Task: estimate the HISS result for the (Sn_Si–N_Si) defect complex in Si (net spin 1 μB at charge 0 and 0 μB at charge -1) (remark: such values missed their lab check).
Answer: Franck–Condon shift dFC in charge state 0, from the geometry of charge state -1 0.29 eV, Huang–Rhys S of the final charge state 0 after a vertical transition at the geometry of charge state -1 15, effective mode energy in charge state 0, one-dimensional 0/-1 configuration coordinate 19 meV, Franck–Condon shift dFC in charge state -1, from the geometry of charge state 0 0.20 eV, Huang–Rhys S of the final charge state -1 after a vertical transition at the geometry of charge state 0 12 and effective mode energy in charge state -1, one-dimensional 0/-1 configuration coordinate 17 meV

Q: What does HSE06 give for the (Fᵢ–Hf_In) defect complex in InGaZnO₄ (P2/m) (with its cations ordered, on the In site with 6 O neighbours at a mean 2.19 Å, net spin 1 μB at charge +1 and 0 μB at charge 0, in a metastable form at charge 0) (remark: such values missed their lab check)?
A: The Franck–Condon shift dFC in charge state +1, from the geometry of charge state 0 is 1.39 eV, the Huang–Rhys S of the final charge state +1 after a vertical transition at the geometry of charge state 0 is 44, the effective mode energy in charge state +1, one-dimensional +1/0 configuration coordinate is 28 meV, the Franck–Condon shift dFC in charge state 0, from the geometry of charge state +1 is 1.70 eV, the Huang–Rhys S of the final charge state 0 after a vertical transition at the geometry of charge state +1 is 52 and the effective mode energy in charge state 0, one-dimensional +1/0 configuration coordinate is 30 meV.

Task: estimate the HISS result for the (V_Zn–In_Zn) defect complex in ZnO (net spin 2 μB at charge +1 and 1 μB at charge 0) (remark: such values missed their lab check).
Answer: Franck–Condon shift dFC in charge state +1, from the geometry of charge state 0 0.92 eV, Huang–Rhys S of the final charge state +1 after a vertical transition at the geometry of charge state 0 29, effective mode energy in charge state +1, one-dimensional +1/0 configuration coordinate 27 meV, Franck–Condon shift dFC in charge state 0, from the geometry of charge state +1 1.08 eV, Huang–Rhys S of the final charge state 0 after a vertical transition at the geometry of charge state +1 29 and effective mode energy in charge state 0, one-dimensional +1/0 configuration coordinate 33 meV

Task: estimate the r²SCAN result for the (Hᵢ–Hᵢ) defect complex in beta-Si₃N₄ (net spin 0 μB at charge +2 and 1 μB at charge +1) (remark: one charge is never the lowest (negative U); the pair isn't bound at some charges; such values missed their lab check).
Answer: Franck–Condon shift dFC in charge state +2, from the geometry of charge state +1 3.98 eV

Q: What does HSE06 give for a Hᵢ center in cubic BAs (net spin 0 μB at charge +1 and 1 μB at charge 0) (remark: such values missed their lab check)?
A: The Franck–Condon shift dFC in charge state +1, from the geometry of charge state 0 is 0.21 eV, the Huang–Rhys S of the final charge state +1 after a vertical transition at the geometry of charge state 0 is 7.8, the effective mode energy in charge state +1, one-dimensional +1/0 configuration coordinate is 27 meV, the Franck–Condon shift dFC in charge state 0, from the geometry of charge state +1 is 0.32 eV, the Huang–Rhys S of the final charge state 0 after a vertical transition at the geometry of charge state +1 is 10 and the effective mode energy in charge state 0, one-dimensional +1/0 configuration coordinate is 31 meV.

Task: estimate the r²SCAN result for Zr on Ga's site next to a vacancy of Ga in β-Ga2O3 (C2/m) (on the Ga site with 4 O neighbours at a mean 1.84 Å and the Ga site with 4 O neighbours at a mean 1.84 Å, net spin 1 μB at charge -1 and 0 μB at charge -2, in a metastable form at charge -1) (remark: it has rearranged away from the named sites; one charge is never the lowest (negative U); from an extrapolated curve; such values missed their lab check).
Answer: Franck–Condon shift dFC in charge state -1, from the geometry of charge state -2 0.59 eV and Huang–Rhys S of the final charge state -1 after a vertical transition at the geometry of charge state -2 14

Task: estimate the HSE06 result for the (V_O–Mg_Si) defect complex in quartz (SiO₂) (P3₂21) (net spin 1 μB at charge +1 and 0 μB at charge 0) (remark: such values missed their lab check).
Answer: Franck–Condon shift dFC in charge state +1, from the geometry of charge state 0 0.89 eV, Huang–Rhys S of the final charge state +1 after a vertical transition at the geometry of charge state 0 20, effective mode energy in charge state +1, one-dimensional +1/0 configuration coordinate 32 meV, Franck–Condon shift dFC in charge state 0, from the geometry of charge state +1 1.45 eV, Huang–Rhys S of the final charge state 0 after a vertical transition at the geometry of charge state +1 30 and effective mode energy in charge state 0, one-dimensional +1/0 configuration coordinate 41 meV

Q: What does HSE06 give for a Te_O center in alpha-Al₂O₃ (net spin 1 μB at charge +5 and 0 μB at charge +4, in a metastable form at charge +4) (remark: it has rearranged away from the named sites; an unsure charge correction; such values missed their lab check)?
A: The Franck–Condon shift dFC in charge state +5, from the geometry of charge state +4 is 1.30 eV, the Huang–Rhys S of the final charge state +5 after a vertical transition at the geometry of charge state +4 is 30, the effective mode energy in charge state +5, one-dimensional +5/+4 configuration coordinate is 35 meV, the Franck–Condon shift dFC in charge state +4, from the geometry of charge state +5 is 1.29 eV, the Huang–Rhys S of the final charge state +4 after a vertical transition at the geometry of charge state +5 is 26 and the effective mode energy in charge state +4, one-dimensional +5/+4 configuration coordinate is 40 meV.

Task: estimate the HSE06 result for the (V_C–Si_C) defect complex in 4H-SiC (P6₃mc) (on the hexagonal site of C and the quasi-cubic site of C, net spin 0 μB at charge 0 and 1 μB at charge -1) (remark: such values missed their lab check).
Answer: Franck–Condon shift dFC in charge state 0, from the geometry of charge state -1 0.53 eV, Huang–Rhys S of the final charge state 0 after a vertical transition at the geometry of charge state -1 12, effective mode energy in charge state 0, one-dimensional 0/-1 configuration coordinate 39 meV, Franck–Condon shift dFC in charge state -1, from the geometry of charge state 0 0.50 eV, Huang–Rhys S of the final charge state -1 after a vertical transition at the geometry of charge state 0 12 and effective mode energy in charge state -1, one-dimensional 0/-1 configuration coordinate 38 meV

Q: What does HISS give for a Cr_Ti center in rutile (TiO₂) (net spin 1 μB at charge +1 and 2 μB at charge 0) (remark: depends on the cell's size; such values missed their lab check)?
A: The Franck–Condon shift dFC in charge state +1, from the geometry of charge state 0 is 1.10 eV, the Huang–Rhys S of the final charge state +1 after a vertical transition at the geometry of charge state 0 is 23, the effective mode energy in charge state +1, one-dimensional +1/0 configuration coordinate is 42 meV, the Franck–Condon shift dFC in charge state 0, from the geometry of charge state +1 is 1.22 eV, the Huang–Rhys S of the final charge state 0 after a vertical transition at the geometry of charge state +1 is 30 and the effective mode energy in charge state 0, one-dimensional +1/0 configuration coordinate is 35 meV.

Task: estimate the HSE06 result for a vacancy of Hf next to a vacancy of O in monoclinic HfO2 (P21/c) (on the O site with 3 Hf neighbours at a mean 2.08 Å, net spin 0 μB at charge -2 and 1 μB at charge -3, in a metastable form at charge -3) (remark: from an extrapolated curve; such values missed their lab check).
Answer: Franck–Condon shift dFC in charge state -3, from the geometry of charge state -2 1.33 eV and Huang–Rhys S of the final charge state -3 after a vertical transition at the geometry of charge state -2 44

Task: estimate the HSE06 result for a Hf_Ga center in GaP (net spin 0 μB at charge +1 and 1 μB at charge 0) (remark: such values missed their lab check).
Answer: Franck–Condon shift dFC in charge state +1, from the geometry of charge state 0 0.09 eV, Huang–Rhys S of the final charge state +1 after a vertical transition at the geometry of charge state 0 3.7, effective mode energy in charge state +1, one-dimensional +1/0 configuration coordinate 21 meV, Franck–Condon shift dFC in charge state 0, from the geometry of charge state +1 0.09 eV, Huang–Rhys S of the final charge state 0 after a vertical transition at the geometry of charge state +1 3.6 and effective mode energy in charge state 0, one-dimensional +1/0 configuration coordinate 21 meV